## Na3SH (Pm-3m)
LDA results
atomic volume: 16.0 A^3/atom